When Si₃GeSn₂ (space group P3m1) is calculated with PBEsol, the ΔE_f is 0.12 eV atom⁻¹.
We ran MACE-MPA-0 (machine-learned potential) on NbWGe2Si2 (space group Amm2) and found that its ΔE_f is -0.26 eV atom⁻¹.
We ran r²SCAN on TaNbMo₂As₈ (space group P1) and found that its ΔE_f is -0.41 eV atom⁻¹.
When InBNP (space group P3m1) is calculated with r²SCAN, the ΔE_f is -0.24 eV atom⁻¹.
We ran PET-OMAD-S (machine-learned potential) on PtSnMoSe₆ (space group R3) (remark: doubtful: it includes the strain energy of another functional's geometry) and found that its ΔE_f is -0.31 eV atom⁻¹.
We ran PW91 on HfTiGe₂Si₂ (space group C2) (remark: doubtful: it includes the strain energy of another functional's geometry) and found that its ΔE_f is -0.41 eV atom⁻¹.
When a freestanding sheet of HfZrVSe₆ is calculated with PBEsol (remark: doubtful: it includes the strain energy of another functional's geometry), the ΔE_f is -1.04 eV atom⁻¹.
When a sheet of Ta2Te (space group P4/nmm) (1 layer) is calculated with SevenNet-l3i5 (machine-learned potential) (remark: doubtful: it includes the strain energy of another functional's geometry), the ΔE_f is -0.24 eV atom⁻¹.
We ran PET-OMAD-S (machine-learned potential) on a freestanding sheet of Pt₃TeSSe₄ and found that its ΔE_f is -0.34 eV atom⁻¹.
When Ga₂Al₂NP₃ (space group Cm) is calculated with RPBE (remark: doubtful: it includes the strain energy of another functional's geometry), the ΔE_f is -0.52 eV atom⁻¹.
When IrCo₃Ru₂ (space group P3̄m1) is calculated with PBEsol, the ΔE_f is 0.14 eV atom⁻¹.
We ran PBE on InGa3Al2Sb6 (space group P3m1) and found that its ΔE_f is -0.15 eV atom⁻¹.
When InGa₄Sb₅ (space group R3m) is calculated with PET-OMat-S (machine-learned potential), the ΔE_f is -0.12 eV atom⁻¹.
We ran PET-OMat-S (machine-learned potential) on CoNiGeSi (space group P2₁/m) and found that its ΔE_f is -0.37 eV atom⁻¹.
When Nb2O5 (space group Pbam) is calculated with SevenNet-0 (machine-learned potential) (remark: doubtful: it relaxed to a cell whose proportions differ from the given one's by over 8%), the ΔE_f is -2.52 eV atom⁻¹. Experiment gives Nb2O5 (phase not stated) a formation enthalpy of -454.7 kcal/mol (298 K).
We ran r2SCAN+rVV10 on WMo₃TeS₄Se₃ (space group Pm) and found that its ΔE_f is -0.81 eV atom⁻¹.
When CdTe is calculated with MS2 (remark: doubtful: it includes the strain energy of another functional's geometry), the ΔE_f is -0.39 eV atom⁻¹. As measured, it has a formation enthalpy of -0.52 eV/atom (β).
When TiPt2S2Se4 (space group Cm) is calculated with PBE+D3(BJ), the ΔE_f is -0.63 eV atom⁻¹.
When In₂Ga₂As₃P (space group Pm) is calculated with PET-OMat-S (machine-learned potential), the ΔE_f is -0.28 eV atom⁻¹.
We ran PET-MAD-S 1.6+D3(BJ) (machine-learned potential) on 2H-PbI2 (space group P-3m1) and found that its ΔE_f is -1.00 eV atom⁻¹. When it is measured, the formation enthalpy is -0.605 eV/atom (298 K).
We ran WC on V₂N (space group I4₁/amd) (remark: doubtful: it includes the strain energy of another functional's geometry) and found that its ΔE_f is -1.00 eV atom⁻¹. As measured, V2N (P-31m) has a formation enthalpy of -264.5 kJ/mol (298 K).
We ran PBE on Pb₂SSe (space group R3̄m) (remark: doubtful: it includes the strain energy of another functional's geometry) and found that its ΔE_f is -0.61 eV atom⁻¹.
We ran PBEsol on MgPdO₂ (space group R3̄m) and found that its ΔE_f is -1.26 eV atom⁻¹.
We ran PBE on TiNbN₂ (space group P6̄m2) and found that its ΔE_f is -1.30 eV atom⁻¹.
We ran MACE-MPA-0 (machine-learned potential) on Ga₃BNP₃ (space group Amm2) and found that its ΔE_f is -0.22 eV atom⁻¹.
When NbTa3O8 (space group P2/m) is calculated with PBEsol (remark: doubtful: it includes the strain energy of another functional's geometry), the ΔE_f is -2.75 eV atom⁻¹.
When Na₂BaMgN₂O₈ (space group P3̄) is calculated with PBE, the ΔE_f is -1.24 eV atom⁻¹.
We ran PBE on HfZrTi2S8 (space group P1) and found that its ΔE_f is -1.25 eV atom⁻¹.
We ran PBEsol on Nb₂TaCN₂ (space group I4mm) and found that its ΔE_f is -1.00 eV atom⁻¹.
When BaSr₂TiMoO₈ (space group R3m) is calculated with revPBE (remark: doubtful: it includes the strain energy of another functional's geometry), the ΔE_f is -2.65 eV atom⁻¹.
When AgSbS₃ (space group C2/m) is calculated with PBE+D3(BJ) (remark: doubtful: it relaxed to a cell whose proportions differ from the given one's by over 8%), the ΔE_f is -0.03 eV atom⁻¹.
We ran revPBE on Al₅P₄As (space group I4̄) (remark: doubtful: it includes the strain energy of another functional's geometry) and found that its ΔE_f is -0.60 eV atom⁻¹.